compound & space group & method & result \\
\hline
Ti$_{3}$Ni$_{20}$P$_{6}$ & Fm$\bar{3}$m, no. 225 & PBEsol, from the Fermi surface & average plasma frequency ω$_{p}$ 1.53 eV \\
MgNi$_{3}$O$_{4}$ & Pm$\bar{3}$m, no. 221 & harmonic phonons (r2SCAN, with PBEsol+U's Born charges) & r2SCAN frequency of the lowest optical mode at Γ (negative values denote imaginary frequencies) 181 cm^-1; maximum Γ-point phonon frequency ω$_{max}$ (r²SCAN, no non-analytic term correction) 508 cm^-1; lowest r2SCAN phonon frequency at zone-boundary points q = G/2 (negative if imaginary) 138 cm^-1; r²SCAN minimum phonon frequency (negative if imaginary, otherwise set to 0) 0 cm^-1; maximum phonon energy ħω_max (r²SCAN) 607 cm^-1; average phonon frequency (r2SCAN) 340 cm^-1 \\